Simulation summary

beta-Ge3N4 (P63/m), (0001) surface, 6.2 Å film; PBE (remark: doubtful: it includes the strain energy of another functional's geometry); surface energy 1.87 J/m2
lithium vanadium oxyfluoride (Li₂VO₂F) (C2/m, no. 12), (1 0 0) surface plane, 8.8 Å film; PBE (remark: doubtful: it includes the strain energy of another functional's geometry); surface energy 1.83 J/m2
Co₂CSe (1 0 0) (Pmn2₁, no. 31), 5.6 Å film; AM05 (remark: doubtful: it includes the strain energy of another functional's geometry); surface energy 1.10 J/m2
Ti3MoN2 (Imm2), (100) surface, 6.3 Å film; PBEsol (remark: doubtful: it includes the strain energy of another functional's geometry); surface energy 2.16 J/m2
VRuO₄ (0 1 0) (Cmmm, no. 65), 9.9 Å film; LDA; surface energy 1.26 J/m2
CaZrNP (R3m), (11-20) surface, 7.1 Å film; PET-OMat-S (machine-learned potential); surface energy 0.87 J/m2
Ga2SeS (Pmn21), (100) surface, 7.5 Å film; PBEsol; surface energy 0.55 J/m2
ordered In₀.₈Ga₀.₂Bi (1 0 0) (I4̄m2, no. 119), 4.8 Å film; WC (remark: doubtful: it includes the strain energy of another functional's geometry); surface energy 0.31 J/m2